Simulation summary

* the reaction NH3* + O* → NH2* + OH* on Rh(111) precovered with 9.9 O per nm², 1.01 nm² cell: harmonic transition-state theory on RPBE//rev-vdW-DF2 (remark: the layer rearranges into a higher form than its reference, and a lower one may exist; the search may have missed a lower arrangement of the layer) log10 k_fwd (s⁻¹ per site, unit coverages) at 200 °C -2.0, log10 k_fwd (s⁻¹ per site, unit coverages) at 300 °C 0.7, log10 k_fwd (s⁻¹ per site, unit coverages) at 400 °C 2.5